First-principles data

[DFT-r2SCAN] Sr₈V₆O₁₉ (C2/m, No. 12), (010) face: work function = 1.8 eV
[DFT-r2SCAN] Hf2N (Pnnm), (121) surface: work function = 3.3 eV
[DFT-r2SCAN] ErIrSi (Pnma, No. 62), (101) face: work function = 3.0 eV
[DFT-r2SCAN] LaPd2GaSi (P4/nmm), (101) surface: work function = 3.1 eV
[DFT-r2SCAN] Sc₂CuSi₃ (Fmmm, No. 69), (110) face: work function = 4.2 eV
[DFT-r2SCAN] La2RhAl4Ge2 (I4/mmm), (001) surface: work function = 2.2 eV
[DFT-r2SCAN] Er₂Cr₂C₃ (C2/m, No. 12), (112̄) face: work function = 3.1 eV
[DFT-r2SCAN] ZrRhSi (Pnma, No. 62), (210) face: work function = 4.4 eV